Computed values

optB88-vdW run on Pd2B [Pnnm] finished: near-Fermi-level density of states (DOS, window half-width ≈ 0.2 eV) = 0.279 states/eV per atom
rev-vdW-DF2 run on WSi(110) surface [P4/nmm], d_slab = 11.2 Å finished: near-Fermi-level density of states (DOS, window half-width ≈ 0.2 eV) = 0.458 states/eV per atom
DFT (PBEsol) run on Ca2Pd3(110) surface [Cmce], d_slab = 4.7 Å finished: near-Fermi-level density of states (DOS, window half-width ≈ 0.2 eV) = 0.347 states/eV per atom
r2SCAN+rVV10 run on Nb4Au [C2/m], (001) surface, 16.2 Å film finished: near-Fermi-level density of states (DOS, window half-width ≈ 0.2 eV) = 0.914 states/eV per atom
r2SCAN+rVV10 run on YNiAu(001) surface [P2_1/c], d_slab = 13.7 Å finished: near-Fermi-level density of states (DOS, window half-width ≈ 0.2 eV) = 0.639 states/eV per atom
HSE06 hybrid DFT run on Mg3Au2Ag2 [R-3m], (0001) surface, 20.1 Å film (remark: doubtful) finished: near-Fermi-level density of states (DOS, window half-width ≈ 0.2 eV) = 0.228 states/eV per atom
optB86b-vdW run on TiVMoCo [P4mm] finished: near-Fermi-level density of states (DOS, window half-width ≈ 0.2 eV) = 0.944 states/eV per atom, mean carrier speed at the Fermi energy = 2.180 10⁵ m/s
r2SCAN+D3(BJ)-ATM run on orthorhombic LaTiO3 [Pnma], (100) surface, 11.2 Å film finished: near-Fermi-level density of states (DOS, window half-width ≈ 0.2 eV) = 0.420 states/eV per atom
DFT (PBEsol) run on Mg3Y3CuSi2 [P-62m] finished: near-Fermi-level density of states (DOS, window half-width ≈ 0.2 eV) = 0.300 states/eV per atom, Hill-averaged shear modulus GH = 53.64 GPa, isotropic Young's modulus in the Voigt–Reuss–Hill (VRH) scheme = 129.8 GPa, C11 = 136.2 GPa, C12 = 29.36 GPa, C13 = 56.92 GPa
HSE06 hybrid DFT run on HfAg [P4/nmm], (001) surface, 13.1 Å film finished: near-Fermi-level density of states (DOS, window half-width ≈ 0.2 eV) = 0.619 states/eV per atom
DFT (PBEsol) run on Ca2Pd4InSn, (10-10)-oriented slab, ~8 Å thick finished: near-Fermi-level density of states (DOS, window half-width ≈ 0.2 eV) = 0.486 states/eV per atom
DFT-LDA run on Cr2B (dichromium boride), (010)-oriented slab, about 7 Å thick, with molybdenum in place of the outermost chromium finished: near-Fermi-level density of states (DOS, window half-width ≈ 0.2 eV) = 1.052 states/eV per atom, maximum spin magnetic moment on a single atom = 0.000 μB
DFT-LDA run on TiSnSe4 [C2/m], sheet, 4 layers finished: near-Fermi-level density of states (DOS, window half-width ≈ 0.2 eV) = 0.345 states/eV per atom
HSE06 hybrid DFT run on Ti2Ir3Sn2(11-20) surface [R3m], d_slab = 4.4 Å finished: near-Fermi-level density of states (DOS, window half-width ≈ 0.2 eV) = 0.376 states/eV per atom
rev-vdW-DF2 run on Au6AgSn8(11-20) surface [R-3], d_slab = 8.1 Å (remark: doubtful) finished: near-Fermi-level density of states (DOS, window half-width ≈ 0.2 eV) = 0.395 states/eV per atom
r2SCAN meta-GGA run on Zr3PtCu2Al3(10-10) surface [P-62m], d_slab = 22.7 Å finished: near-Fermi-level density of states (DOS, window half-width ≈ 0.2 eV) = 0.533 states/eV per atom
AM05 run on HfRuGa [P-62m] finished: near-Fermi-level density of states (DOS, window half-width ≈ 0.2 eV) = 0.303 states/eV per atom
r2SCAN meta-GGA run on LuPb2(101) surface [I4/mmm], d_slab = 10.9 Å (remark: doubtful) finished: near-Fermi-level density of states (DOS, window half-width ≈ 0.2 eV) = 0.738 states/eV per atom
DFT-LDA run on GdAl, (110) film, about 8 Å thick, with Mg for the outermost Al finished: near-Fermi-level density of states (DOS, window half-width ≈ 0.2 eV) = 1.357 states/eV per atom, spin polarization near EF = -15.80 %, maximum spin magnetic moment on a single atom = 7.033 μB
r2SCAN meta-GGA run on NpCu2Ge2(100) surface [I4/mmm], d_slab = 6.0 Å finished: near-Fermi-level density of states (DOS, window half-width ≈ 0.2 eV) = 0.487 states/eV per atom, spin polarization near EF = 27.33 %, maximum spin magnetic moment on a single atom = 3.971 μB
BEEF-vdW run on IrIn5(100) surface [I4/mcm], d_slab = 10.6 Å finished: near-Fermi-level density of states (DOS, window half-width ≈ 0.2 eV) = 0.481 states/eV per atom
HISS run on Sc5Si2Te2, (001)-oriented slab, ca. 11 Å thick, in the ordered crystal's own setting, outermost Sc sites occupied by La finished: near-Fermi-level density of states (DOS, window half-width ≈ 0.2 eV) = 0.601 states/eV per atom
HSE06 hybrid DFT run on Mn2Fe2Co [Fmmm], (010) surface, 7.9 Å film finished: near-Fermi-level density of states (DOS, window half-width ≈ 0.2 eV) = 0.361 states/eV per atom, spin polarization near EF = -37.63 %, maximum spin magnetic moment on a single atom = 3.882 μB
DFT (PBEsol) run on CaNiGa2 [Cmcm], (001) surface, 13.8 Å film finished: near-Fermi-level density of states (DOS, window half-width ≈ 0.2 eV) = 0.541 states/eV per atom